DFT results

Crystal	Space group	Case	Functional	Result
Mn2Ni5Ge	Pbam	(201) surface	BEEF-vdW, on RPBE's structures	O adsorption energy (BEEF-vdW) 1.61 eV
(103) HfTa$_2$C$_2$ surface	#71	-	GGA-PBEsol	electron work function 3.94 eV